Crystal & Case & Method & Remark & Result \\
\hline
V_O + 2 H near the a-Al2O3/a-In3GaZn2O8 interface & 0.4 Å into the amorphous Al2O3 from interface 1 & r²SCAN & one site in one model; one charge is only metastable; the passivant doesn't stay bonded at the defect; its depth differs with its charge; the same calculation in HSE06 missed its lab check & (+4/+2) charge transition level above the a-In3GaZn2O8 VBM 1.73 eV; (+3/+2) charge transition level above the a-In3GaZn2O8 VBM -0.20 eV \\
Hf0.25Zr0.75O2 (Pca2₁) doped with Ge at 3.12% of the cation sublattice & stress-free, one quasi-random Zr24Hf7GeO64 cell, uniform polarization reversal with the polar and spacer layers swapping roles & GGA-PBEsol & not checked against measurements & end-point energy difference of the switching path (final minus initial) at fixed dopant arrangement 0.3 meV per formula unit; Ps = ΔP/2 along the c axis 50.1 μC cm⁻² \\
gas-phase ligand exchange between InH2(CH3) and SiH4 to form InH3 and SiH3CH3 & - & PW6B95-D3(BJ)//ωB97X-D3(BJ) & not checked against measurements & ΔH of reaction at 298 K -19.8 kJ mol⁻¹ \\
amorphous In-Ga-O with In:Ga = 3:1 & In atom (bonded to 7 O; to 6 O without the defect; 3.43 Å from the defect) at interstitial H (charge -1; as a hydroxyl; nearest metals Ga at 2.3 Å, In at 2.6 Å, In at 2.8 Å, Ga at 3.0 Å and In at 3.3 Å) & HSE06 on r²SCAN geometries & such values missed their lab check, which had only other elements; a learned potential made the glass; the structure isn't a minimum in HSE06; it may ionize in a larger cell; metals trap two of the electrons, and in HSE06 such forms are almost never as stable as charge +1; includes a lasting rearrangement of the glass & ¹¹⁵In quadrupolar coupling constant C_Q -309 MHz \\
amorphous Ga-Zn oxide (Ga:Zn = 1:1) & O atom (bonded to 1 Ga and 2 Zn; 2.80 Å from the defect) at an O vacancy holding one H (charge +1; as H on metal; the missing O was bonded to 1 Ga and 3 Zn; nearest metals Ga at 1.9 Å, Zn at 2.1 Å, Zn at 2.7 Å, Ga at 2.8 Å and Zn at 3.1 Å) & r²SCAN & not checked against measurements; a learned potential made the glass; without the cell's charged background, about 0.2 eV higher per unit of positive charge; with the core hole its sign may differ & initial-state chemical shift of the O 1s binding energy from its mean in the defect-free film -0.40 eV; O 1s binding energy shift in the initial-state approximation, relative to the same atom without the defect 0.09 eV \\
wurtzite GaN & pair made of F in an interstitial position and B incorporated on the Ga sublattice, charge 0, C1 but nearly Cs symmetry, local vibrational mode: the 3rd highest of 7 & r²SCAN & may lie within the host's longitudinal optical band & vibrational frequency in the harmonic approximation 782 cm⁻¹; harmonic LVM frequency for ¹⁰B instead of ¹¹B at the defect B site 798 cm⁻¹; harmonic wavenumber after ¹⁴N → ¹⁵N isotope substitution at an N site 1.63 Å from the defect B atom 775 cm⁻¹ \\
gas-phase ligand exchange Ti(N(CH3)2)2Cl2 + SiH3N(CH3)2 → Ti(N(CH3)2)3Cl + SiH3Cl & - & transition-state theory with Eckart tunneling on r²SCAN-D4//ωB97X-D3(BJ) & not checked against measurements & log10 k at 100 °C (high-pressure limit, k in cm³ molecule⁻¹ s⁻¹) -26.0; log10 k at 200 °C (high-pressure limit, k in cm³ molecule⁻¹ s⁻¹) -24.2; log10 k at 300 °C (high-pressure limit, k in cm³ molecule⁻¹ s⁻¹) -22.9; log10 k at 400 °C (high-pressure limit, k in cm³ molecule⁻¹ s⁻¹) -22.0 \\
AlN(0001) with 75% of the surface Al atoms terminated by OH and 25% by H2O, after adsorption of 6.0 HCl/nm² & 1.00 nm² cell & r²SCAN+rVV10 & a rebuilt layer, which a real surface needn't reach; from a provisional projection; the polar slab has an unscreened field; the starting surface has a lower form & baseline mean ICOHP per surviving N–Al back bond, prior to modification, surface N that goes on to bond 1 added H -5.70 eV; final-state average ICOHP of the unbroken back bonds to Al of surface N atoms having 1 added H neighbours -6.01 eV \\
amorphous Ga-Zn oxide (Ga:Zn = 1:2) & O atom (bonded to 1 Ga and 3 Zn; 3.79 Å from the defect) at an O vacancy holding one H (charge +1; as H on metal; the missing O was bonded to 1 Ga and 2 Zn; nearest metals Ga at 1.7 Å, Zn at 1.9 Å, Zn at 3.3 Å, Zn at 3.3 Å and Ga at 3.3 Å) & r²SCAN & such values missed their lab check; a learned potential made the glass & nuclear quadrupole coupling constant C_Q of ¹⁷O -2.31 MHz; asymmetry parameter η of the electric field gradient tensor 0.35 \\
monoclinic (P21/c) Hf0.25Zr0.75O2 with Al on 6.25% of the cation sites and compensating vacancies on 1.56% of the O sites & stress-free, one quasi-random Zr23Hf7Al2O63 cell & r²SCAN+rVV10 & - & average Bader charge of Al 2.59 e; average Bader charge of Zr 2.68 e; average Bader charge of Hf 2.72 e; average Bader charge of O -1.36 e \\
a free-standing (001) film of 6 cation layers cut from antipolar orthorhombic (Pbca) ZrO2 & indexed on a 10.1 × 5.3 × 5.1 Å cell, with 2 × (O replaced by 2 F) on each face per 53 Å² cell & PBEsol on r²SCAN+rVV10 geometries & not checked against measurements; the bare film is only metastable & reaction energy relative to the bare film per O replaced by 2 F, consuming HF and releasing H2O (negative if favorable) -2.815 eV \\
pristine Al(111) & Si atom (in Cl5Si2; bonded to 2 Cl and Si, and to Al of the surface) of reacted Si2Cl6 (split into Cl5Si2 (on Al) and Cl (on Al)), coverage 0.91 per nm² & r²SCAN ΔSCF on r²SCAN+rVV10 geometries & its lab check passed, but had no case like this; other products may be lower & Si 2p3/2 BE (vs. EF, one-point calibration to experiment) 101.05 eV \\
amorphous Ga-Zn-O with Ga:Zn = 2:1 & O atom (bonded to 2 Ga and 1 Zn; 2.79 Å from the defect) at an O vacancy (charge +2; the missing O was bonded to 2 Ga and 1 Zn; nearest metals Zn at 1.9 Å, Ga at 1.9 Å, Ga at 3.0 Å, Zn at 3.3 Å and Ga at 3.5 Å) & HSE06 on r²SCAN geometries & such values missed their lab check; a learned potential made the glass & nuclear quadrupole coupling constant C_Q of ¹⁷O 5.29 MHz \\
non-crystalline In–Ga–Zn oxide with [In]:[Ga]:[Zn] = 3:2:1 & O atom (bonded to 2 In and 1 Zn at 1.92 to 2.12 Å), defect-free, quenched sample 3 & r²SCAN with semicore states & such values missed their lab check; a learned potential made the glass & nuclear quadrupole coupling constant C_Q of ¹⁷O 3.40 MHz \\
the reaction Ir(Cp)* + O* → Ir(cyclo[CCHCHCHCH])* + OH* on Ir(111) & - & harmonic transition-state theory on rev-vdW-DF2 & this method missed its lab check on barriers; an adsorbate's ring lies on the surface, and has nearly left its metal & log10 of the backward rate constant in site⁻¹ s⁻¹ at 300 °C and unit coverages 5.8 \\
(101) face of α-cristobalite SiO2 bearing 2.4 –OSi(CH3)3 and 2.4 –OH groups per square nanometer & band of the Si-C stretch of CH3 bonded to Si (one mode per cell) at the reacting site after the step O-H* + HfCl4 → O-HfCl3* + HCl, 1.6 nm² cell & r²SCAN+rVV10 & one of several forms of this termination; the product may have lower forms; less sure, as it couples to atoms that were held & contrib. of named motion to band 78 % \\
β-Si3N4(0001) with 6.0 NH2 and 6.0 NH per nm² & Ru atom (in a molecule with no bond to the surface; bonded to 10 C) of intact adsorbed Ru(EtCp)2, coverage 0.67 per nm² & HSE06 ΔSCF on r²SCAN+rVV10 geometries & its lab check passed, but had no case like this; its calibration, in a metal, may not carry over; less sure for a transition metal in a compound & binding energy Eb of the ruthenium 3d5/2 level with respect to the vacuum level of the surface without adsorbates (calibrated to one measured line) 284.70 eV \\
bare α-Al2O3(1-102) & ordered monolayer of the thiol C18H38S (R-SH → RS* + H*, R = octadecyl, H* on a surface anion), 4.11 molecules per nm², 1 per cell & optB88-vdW on rev-vdW-DF2 geometries & not checked against measurements & energy change per molecule on reaction of the gas with the uncoated surface (negative if energy is released) -3.63 eV \\
Ge(110) with a full layer of F, one on each top Ge atom & etch step F(g) → F (on the site's own Ge), with the surface's Ge-Ge parted (the first reaction of F• near the Ge-Ge back bond of (*Ge)(*GeF)GeF2; once the site has reacted with 1 F2), 1.36 nm² cell & r²SCAN+rVV10 & not checked against measurements & product energy with respect to the separated reactants -3.31 eV \\
HCO adsorbed on (211)-oriented rhodium after prior adsorption of 1.7 C₅H₅ groups per nm² & 1.78 nm² cell & RPBE//rev-vdW-DF2 & the same calculation in rev-vdW-DF2 missed its lab check on clean surfaces; the search may have missed a lower arrangement of the layer & reaction energy to form it from the gases CH4, H2O and H2 1.54 eV \\
In-adatom-stabilized clean InN(0001)-(2×2) surface & neutral B atom on In's site, 1.30 nm² cell & rev-vdW-DF2//r²SCAN+rVV10 & r2SCAN+rVV10 missed its lab check; its electronic state is in doubt & segregation energy E_seg in the third atomic layer relative to the fifth (negative if favourable) -0.36 eV \\
In vacancy near where Al2O3 meets the cation-terminated (001) face of In0.5Ga0.5As & 6.4 Å into the In0.5Ga0.5As from interface 2, the lower cation-terminated (001) face of In0.5Ga0.5As against Al2O3, at a site bonded to 4 As & HISS & one site in one model; a metastable level in HSE06; the same calculation in HSE06 missed its lab check & E(-1/-2) − EV, with EV of In0.5Ga0.5As 0.41 eV \\
Al2O3 on GaN(0001) & N vacancy with added F (charge +2; 1.3 Å into the GaN from the interface at the Ga face (0001) of GaN; nearest its centre are F at 0.0 Å, Ga at 2.1 Å and Ga at 2.2 Å) in a stack & PBEsol on HSE06 geometries & atoms' shifts narrowly missed their lab check; one small model of the interface; the glass has partly ordered & initial-state shift in the 2p binding energy of one gallium atom caused by the defect centered 2.1 Å away 1.36 eV; initial-state shift in the 2p binding energy of one gallium atom caused by the defect centered 2.2 Å away 1.35 eV; initial-state shift in the 2p binding energy of one gallium atom caused by the defect centered 2.3 Å away 1.38 eV; initial-state shift in the 2p binding energy of one gallium atom caused by the defect centered 2.6 Å away 1.39 eV; initial-state shift in the 1s binding energy of one oxygen atom caused by the defect centered 2.9 Å away 0.84 eV; initial-state shift in the 1s binding energy of one oxygen atom caused by the defect centered 3.0 Å away 0.89 eV \\
gas-phase abstraction Rh(MeCp)(chd) + Br → Rh(cyclo[CH2CHCHCHCHCH])(MeCp) + HBr & chd: 1,3-cyclohexadiene & ωB97M-V//ωB97X-D3(BJ) & - & Eckart tunneling correction factor for the highest transition state at 100 °C 1; Eckart tunneling correction factor for the highest transition state at 200 °C 1; Eckart tunneling correction factor for the highest transition state at 300 °C 1; Eckart tunneling correction factor for the highest transition state at 400 °C 1 \\